Computed values

Crystal, Symmetry, Case, Method, Result, lab value
rhombohedral Cs2KAg3P2, R-3m, -, r²SCAN+rVV10, ρ 4.79 g/cm^3; energy above the lowest-energy combination of other phases 64 meV/atom; E_coh 2.74 eV/atom, -
tetragonal SrZn2Sn2, P4/nmm, -, r2SCAN meta-GGA, ρ 6.21 g/cm^3; energy above the lowest-energy combination of other phases -1 meV/atom; E_coh 2.65 eV/atom; DOS at EF 0.21 per eV per atom, -
PaVB4, Cmmm, -, r2SCAN meta-GGA, ρ 8.79 g/cm^3; E_coh 6.74 eV/atom; DOS at EF 0.38 per eV per atom, -
montroydite (mercuric oxide), -, -, r²SCAN+rVV10, ρ 11.23 g/cm^3; energy above the lowest-energy combination of other phases -417 meV/atom; E_coh 2.24 eV/atom, "density 11.14 g/cm³ (298 K), cohesive energy 401.32 kJ/mol, or 2.0797 eV per atom (enthalpy of atomisation at 298 K)"
trigonal LaIrI, P-3m1, -, r²SCAN+rVV10, ρ 7.98 g/cm^3; energy above the lowest-energy combination of other phases -20 meV/atom; E_coh 5.68 eV/atom; DOS at EF 0.23 per eV per atom, -
cubic Co2VSi, Fm-3m, spin-restricted, r2SCAN meta-GGA, ρ 7.46 g/cm^3; E_coh 4.96 eV/atom; DOS at EF 2.089 per eV per atom, -
monoclinic ferric oxide (Fe2O3), C2/m, -, r²SCAN+U, ρ 4.82 g/cm^3, "Fe2O3 (hematite, R-3c): density 5.26 g/cm³ (specific gravity)"
U9B2N9, P3m1, -, r2SCAN meta-GGA, ρ 13.43 g/cm^3; energy above the lowest-energy combination of other phases 124 meV/atom; E_coh 6.54 eV/atom; DOS at EF 0.93 per eV per atom, -
tetragonal Th2Ni2In, P4/mbm, -, r2SCAN meta-GGA, ρ 10.71 g/cm^3; energy above the lowest-energy combination of other phases -60 meV/atom; E_coh 5.25 eV/atom; DOS at EF 0.73 per eV per atom, -
orthorhombic titanium trichloride (TiCl3), Pnma, -, DFT (PBE), ρ 2.31 g/cm^3; energy above the lowest-energy combination of other phases 189 meV/atom; E_coh 3.88 eV/atom; DOS at EF 0.50 per eV per atom, "TiCl3 (phase not stated): cohesive energy 3.93 eV per atom (heats of formation); TiCl3 (α, R-3): density 2.71 g/cm³ (X-ray diffraction)"
tetragonal BaLaCoO4, I4mm, -, r2SCAN meta-GGA, ρ 7.01 g/cm^3; energy above the lowest-energy combination of other phases 41 meV/atom; E_coh 5.77 eV/atom, -
SrLaTe2, Pnma, -, DFT (PBE), ρ 5.56 g/cm^3; energy above the lowest-energy combination of other phases 85 meV/atom; E_coh 4.25 eV/atom; DOS at EF 0.69 per eV per atom, -